amorphous SiO2 with 4.1 OH per nm², reaction MoF6 → MoF5* + F* at a full inhibitor layer of trimethoxy(propyl)silane (bound by Si(nPr)(OMe)3 + H* → SiC5H13O2* + CH4O; 2.8 per nm²), 1.45 nm² cell; rev-vdW-DF2//r2SCAN+rVV10 (remark: not checked against measurements; includes a rearrangement of the surface; one patch of a glass that a learned potential made; the slab has a lower form); reaction energy from the separated reactants to the adsorbed products: 0.37 eV